* a free-standing (001) film of 6 cation layers cut from α-PbO2-type (Pbcn) SnO2, indexed on a 4.7 × 5.7 × 5.2 Å cell, 2×1 cell, with 3 HF taken up on each face per 54 Å² cell: r2SCAN+rVV10 (remark: not checked against measurements; sensitive to the arrangement of H; the k-mesh can miss a band edge) mean ionization potential (IP) of the top and bottom surfaces 8.31 eV, electron affinity averaged over both surfaces 6.59 eV, calculated bandgap energy (counting any surface states) 1.72 eV